First-principles data

We ran DFT-r2SCAN on Si (100) covered by CaSi and found that its energy per unit interface area is 0.583 J/m². We ran a dielectric-dependent hybrid + spin-orbit coupling on β-Al0.25Ga1.75O3/β-AlIn0.5Ga0.5O3 on β-Ga2O3(001) and found that its conduction band discontinuity ΔEc (positive if higher in β-AlIn0.5Ga0.5O3) is -0.0250 eV, its calculated bandgap of β-Al0.25Ga1.75O3 is 5.23 eV and its calculated bandgap of β-AlIn0.5Ga0.5O3 is 5.14 eV. When LiBr (100) on top of K2HgO2 (001) is calculated with r²SCAN+rVV10, the ideal work of separation is 0.244 J/m², the minimum interfacial distance is 3.33 Å and the dipole-induced potential shift at the interface is 0.856 eV. When BiOBr (001)/MoSe2 (0001) is calculated with r²SCAN+rVV10 with HSE06 band edges, the valence band discontinuity ΔEv (positive if higher in BiOBr) is -2.47 eV and the conduction band discontinuity ΔEc (positive if higher in BiOBr) is -1.08 eV. We ran a dielectric-dependent hybrid + spin-orbit coupling on β-Al0.25Ga1.75O3/β-AlGaO3 on β-Al0.75In0.25GaO3(001) (remark: this method failed a lab check: barrier for holes) and found that its valence band discontinuity ΔEv (positive if higher in β-Al0.25Ga1.75O3) is 0.0927 eV. We ran r²SCAN+rVV10 on Fe (110) on top of LaInO3 (001), fit 2 and found that its minimum interfacial distance is 1.93 Å and its dipole-induced potential shift at the interface is 1.96 eV. We ran r²SCAN+rVV10 on P21/c HfO2(11-1) on F-43m CdTe(100) and found that its ideal work of separation is 0.472 J/m², its minimum interfacial distance is 2.36 Å and its dipole-induced potential shift at the interface is -0.499 eV. When the LuPd (100)/CaO (100) interface, fit 2 is calculated with r²SCAN+rVV10 with HSE06 band edges (remark: this method failed a lab check: a barrier's change between two metals on one substrate), the Ec − EF at the interface is 1.89 eV and the EF − Ev at the interface is 3.42 eV. We ran r²SCAN+rVV10 with HSE06 band edges on the Y2C3 (100)/SrO (100) interface (remark: this method failed a lab check: a barrier's change between two metals on one substrate) and found that its Ec − EF at the interface is 0.788 eV and its EF − Ev at the interface is 3.99 eV. When KMgF3 (100) on top of SrN2O6 (100) is calculated with r²SCAN+rVV10, the ideal work of separation is 0.409 J/m², the minimum interfacial distance is 2.08 Å and the dipole-induced potential shift at the interface is -1.30 eV. When Ru3ZnGaAl [P4mm] (partner: Cu(111)) is calculated with r²SCAN+rVV10, the work of adhesion to Cu(111) (r2SCAN+rVV10) is 3.57 J/m², the wetting ratio Wad/2γ with Cu(111) (r²SCAN+rVV10) is 0.96 and the interface energy with Cu(111) (r2SCAN+rVV10) is 0.59 J/m². When tetragonal Co1 Fe4 Mn1 Rh2 [#123] is calculated with DFT-r2SCAN, the D_calc is 8.85 g/cm^3, the ΔE vs. competing phases is 18 meV/atom, the atomisation energy per atom is 4.92 eV atom⁻¹ and the electronic DOS g(EF) is 0.28 per eV per atom. When the ZrAl3 (001)/cubic ZnS (110) interface is calculated with r²SCAN+rVV10 with HSE06 band edges (remark: this method failed a lab check: a barrier's change between two metals on one substrate), the Ec − EF at the interface is 1.22 eV and the EF − Ev at the interface is 2.18 eV. When In2AsP (110) covered by RhGe is calculated with r²SCAN with HSE06 band edges (remark: this method failed a lab check: a barrier's change between two contacts on one III–V crystal; this method failed a lab check: a barrier's change between two nitrides or other such compounds on Si or Ge), the Ec − EF at the interface is 0.0236 eV and the EF − Ev at the interface is 0.727 eV. We ran r²SCAN+rVV10 with HSE06 band edges on the Au (111)/CaSnF6 (11-20) interface, fit 2 (remark: this method failed a lab check: a barrier's change between two metals on one substrate) and found that its Ec − EF at the interface is 1.90 eV and its EF − Ev at the interface is 6.07 eV. When Fm-3m SrF2(111) on I4/mcm KInTe2(110) is calculated with r²SCAN+rVV10, the ideal work of separation is 0.227 J/m², the minimum interfacial distance is 2.80 Å and the dipole-induced potential shift at the interface is 0.101 eV. We ran r²SCAN+rVV10 with HSE06 band edges on P-421c Pd4Se(100) on R-3c InF3(01-12) (remark: this method failed a lab check: a barrier's change between two metals on one substrate) and found that its Ec − EF at the interface is 1.17 eV and its EF − Ev at the interface is 5.27 eV. When the (231) face of tetragonal P1 Ti3 [#82] is calculated with DFT-r2SCAN, the γ_surf is 2.2 J/m². When the (10-2) surface of NbW9 [P2/m] is calculated with DFT-r2SCAN, the γ_surf is 3.6 J/m². We ran G0W0@r²SCAN, with the vacuum from r²SCAN on the (0001) surface of Zn4Sb2O9 [P-3c1] and found that its IP (G0W0) is 7.83 eV and its G0W0 electron affinity is 4.40 eV. We ran r²SCAN+rVV10 on TaN (10−10) (tungsten carbide type) covered by Re (0001) and found that its ideal work of separation is 3.16 J/m², its effective work of adhesion min(W_sep, 2γ_metal) is 3.16 J/m², its contact angle is 90.8 degrees and its interface spacing is 1.93 Å. When SrMg2Bi2 (10-11) on top of CaMg2Bi2 (10-11) is calculated with r²SCAN+rVV10, the ideal work of separation is 1.02 J/m², the minimum interfacial distance is 2.91 Å and the dipole-induced potential shift at the interface is -0.194 eV. We ran DFT-r2SCAN on BiGaGe6O16 [Pmmn] and found that its G is 124 GPa and its Young's modulus of elasticity is 313 GPa. When the InxGa1−xAs (x = 0.875)/Al0.5Ga0.5As0.5Sb0.5 heterojunction, coherently strained to (001)-oriented In0.75Ga0.25As is calculated with HSE06 + spin-orbit coupling, the valence band discontinuity ΔEv (positive if higher in In0.875Ga0.125As) is -0.127 eV and the calculated bandgap of In0.875Ga0.125As is 0.354 eV. When monoclinic ZrO2 (11-1) on top of monoclinic HfO2 (11-1) is calculated with r²SCAN+rVV10, the ideal work of separation is 2.83 J/m², the minimum interfacial distance is 2.05 Å and the dipole-induced potential shift at the interface is -0.248 eV. When PtCoO2 (0001) on top of Li2Te (111) is calculated with r²SCAN+rVV10, the minimum interfacial distance is 2.38 Å and the dipole-induced potential shift at the interface is 2.80 eV. When the PtSeS/PtTeS vdW heterojunction is calculated with r²SCAN+rVV10, the interlayer binding energy per unit area is 15.4 meV Å⁻², the interlayer separation is 3.22 Å and the interface dipole (ID) is -0.0968 eV. We ran DFT-r2SCAN on cubic Fe1 Hf1 Sb1 [#216] and found that its total magnetic moment per atom is 0.3 μB/atom. When P63/mmc Ti(0001) on Cm ScAl3N4(010) [wurtzite (11-20)] is calculated with r²SCAN+rVV10, the minimum interfacial distance is 1.97 Å and the dipole-induced potential shift at the interface is 1.89 eV. We ran r²SCAN+rVV10 with HSE06 band edges on the LiPd (10-11)/cubic ZnS (110) interface (remark: this method failed a lab check: a barrier's change between two metals on one substrate) and found that its Ec − EF at the interface is 1.49 eV and its EF − Ev at the interface is 1.91 eV. When trigonal B10 C6 Sc5 Ti6 [#164] is calculated with r²SCAN+rVV10, the mean atomic volume is 10 A^3/atom. We ran DFT-r2SCAN on the (121) face of cementite-type Pd3P (remark: perhaps lowered by a distortion) and found that its γ_surf is 1.3 J/m².